Formula; Space group; Functional; Remark; Formation energy referenced to the F-43m phases of YAg4In and YAu4In [meV atom⁻¹]
YAg2Au2In; Imm2; PBEsol; doubtful: it includes the strain energy of another functional's geometry; -29.34